Computed values

## Cr-doped polar orthorhombic Hf₀.₅Zr₀.₅O₂ (Pca2₁) with Cr on 12.5% of cation sites and charge-compensating vacancies on 3.12% of O sites, stress-free, one quasi-random Hf14Zr14Cr4O62 cell
hybrid DFT (HSE06) results
remark: not checked against measurements
B_VRH: 169 GPa
shear modulus G (VRH): 90 GPa

## polar orthorhombic (Pca21) ZrO2 with Gd on 3.12% of the cation sites and F on 1.56% of the anion sites, stress-free, one quasi-random Zr31GdO63F cell
r²SCAN+rVV10 results
remark: not checked against measurements
B_VRH: 208 GPa
shear modulus G (VRH): 107 GPa

## polar orthorhombic (Pca21) ZrO2 with Dy on 12.5% of the cation sites and compensating vacancies on 3.12% of the O sites, stress-free, one quasi-random Zr28Dy4O62 cell
hybrid DFT (HSE06) results
remark: not checked against measurements; a more distorted form of the stress-free polar phase is lower
B_VRH: 201 GPa
shear modulus G (VRH): 90 GPa

## polar orthorhombic (Pca21) ZrO2 with Y on 12.5% of the cation sites and compensating vacancies on 3.12% of the O sites, with the dopants filling adjacent cation planes in turn, normal to the polar phase's a axis, stress-free, Zr28Y4O62 cell
DFT (LDA) results
remark: not checked against measurements; the polar phase is strongly distorted
B_VRH: 215 GPa
shear modulus G (VRH): 93 GPa

## polar orthorhombic (Pca21) ZrO2 with Lu on 12.5% of the cation sites and Nb on 12.5% of the cation sites, stress-free, one quasi-random Zr24Lu4Nb4O64 cell
hybrid DFT (HSE06) results
remark: not checked against measurements
B_VRH: 171 GPa
shear modulus G (VRH): 98 GPa

## Cr-doped polar orthorhombic ZrO₂ (Pca2₁) with Cr on 12.5% of cation sites and charge-compensating vacancies on 3.12% of O sites, stress-free, one quasi-random Zr28Cr4O62 cell
r²SCAN+rVV10 results
remark: not checked against measurements
B_VRH: 206 GPa
shear modulus G (VRH): 90 GPa

## ZrO₂ in the tetragonal P42/nmc structure with Gd replacing 12.5% of the cations and F replacing 6.25% of the anions, stress-free, one quasi-random Zr28Gd4O60F4 cell
r²SCAN+rVV10 results
remark: not checked against measurements
B_VRH: 184 GPa
shear modulus G (VRH): 63 GPa

## polar orthorhombic (Pca21) Hf0.5Zr0.5O2 with Ga on 12.5% of the cation sites and compensating vacancies on 3.12% of the O sites, stress-free, one quasi-random Hf14Zr14Ga4O62 cell
DFT (LDA) results
remark: not checked against measurements
B_VRH: 201 GPa
shear modulus G (VRH): 85 GPa

## Sc- and Ta-codoped o-HfO₂ (Pca2₁), Sc at 3.12% and Ta at 3.12% of the cation sublattice, stress-free, one quasi-random Hf30ScTaO64 cell
DFT (r2SCAN) results
remark: not checked against measurements
B_VRH: 219 GPa
shear modulus G (VRH): 117 GPa

## monoclinic (P21/c) HfO2 with Al on 6.25% of the cation sites and P on 6.25% of the cation sites, stress-free, one quasi-random Hf28Al2P2O64 cell
r²SCAN+rVV10 results
remark: not checked against measurements
B_VRH: 201 GPa
shear modulus G (VRH): 90 GPa

## P21/c HfO₂ doped with 25% Zr on cation sites, the dopants filling adjacent cation planes in turn perpendicular to the b axis of the polar phase, stress-free, Hf24Zr8O64 cell
r²SCAN+rVV10 results
remark: not checked against measurements
B_VRH: 186 GPa
shear modulus G (VRH): 102 GPa

## Gd- and Nb-codoped o-ZrO₂ (Pca2₁), Gd at 12.5% and Nb at 12.5% of the cation sublattice, stress-free, one quasi-random Zr24Gd4Nb4O64 cell
hybrid DFT (HSE06) results
remark: not checked against measurements; the polar phase is strongly distorted; uncertain, as one strain is very soft
B_VRH: 140 GPa
shear modulus G (VRH): 63 GPa